We ran MACE-MPA-0 (machine-learned potential) on FeMnCo2Pd8 (P-31m) and found that its frequency of the lowest Γ-point optical mode (negative values denote imaginary frequencies) is -34.79 cm⁻¹.

We ran PET-OMat-S (machine-learned potential) on V4CrMn (P4/mmm, no. 123) and found that its frequency of the lowest Γ-point optical mode (negative values denote imaginary frequencies) is 96.10 cm⁻¹.

We ran PET-OMAD-S (machine-learned potential) on Pb5HgSe6 (C2/m, no. 12) and found that its frequency of the lowest Γ-point optical mode (negative values denote imaginary frequencies) is 23.22 cm⁻¹.

We ran r2SCAN meta-GGA on V3IrN (Pm-3m, no. 221) and found that its frequency of the lowest Γ-point optical mode (negative values denote imaginary frequencies) is 129.0 cm⁻¹.